First-principles data

Calculations on F6TlVZn (space group Imma) with r²SCAN+U yield a largest local spin moment inside an integration sphere of 1.52 Bohr magnetons, a mean spin-splitting energy over the uppermost 1 eV of the occupied bands of 0.012 eV, a splitting between spin-up and spin-down bands averaged over the bottom 1 eV of empty states of 0.015 eV and a stabilization energy of the best altermagnetic state over the best competing magnetic state of 0.0 meV per magnetic atom. Calculations on Br9Cs3In2Pu (space group C2/m) with r²SCAN+U yield a formation enthalpy of -1.64 eV per atom. With DFT-r2SCAN, we obtain for Ag2InLa4Pt (space group R-3m) an electronic density of states N(E_F) with SO coupling of 0.70 per eV per atom. With DFT-r2SCAN, we obtain for Al3CuGe2Sc2Y (space group Amm2) an occupation n_4d per Y atom of 2.3, a normalized first moment of the occupied Y 4d projected density of states about E_F of -2.70 eV, an occupation n_3d per Sc atom of 1.9, a normalized first moment of the occupied Sc 3d projected density of states about E_F of -2.11 eV, an occupation n_3d per Cu atom of 9.7 and a normalized first moment of the occupied Cu 3d projected density of states about E_F of -4.09 eV.